[r²SCAN] trigonal CaZrIrO6 (No. 163): Ir spin moment magnitude (with SOC) = 1.08 μB, O spin moment magnitude (with SOC) = 0.16 μB
[r2SCAN with HSE06 band edges] SrCuSbOSe2 (P21/m), F on O's site, in the growth that favours it most: energy of formation for net charge +1 with the electron chemical potential at the VBM = 0.18 eV
[r2SCAN+rVV10] cubic HfO2(111) on InSb(111)A: interface dipole potential = -0.48 eV
[r²SCAN] Sr3Ir2H12 (P-3m1), 193Ir Mössbauer spectrum: iridium quadrupole splitting Δ = 0.01 mm/s, EFG tensor eigenvalue V_zz for Ir = 0.058 ×10²¹ V/m², EFG asymmetry (Ir) = 0.00
[r²SCAN] amorphous Sb30Se70: dielectric constant κ (static) = 18.880
[r²SCAN] orthorhombic V2O5 (vanadium(V) oxide) (No. 43): polaron mass for electrons = 5.9 m0
[r²SCAN] monoclinic Y4Pd3Pt (No. 6): EFG tensor eigenvalue V_zz for Pt = -18.3 ×10²¹ V/m², EFG asymmetry (Pt) = 0.70
[r²SCAN] SmAu3Al7 (R-3c): EFG tensor eigenvalue V_zz for Au = -6.24 ×10²¹ V/m², EFG asymmetry (Au) = 0.83, Au quadrupolar coupling constant C_Q (absolute value) = 82.6 MHz, highest pure quadrupole resonance frequency of gold = 45.8 MHz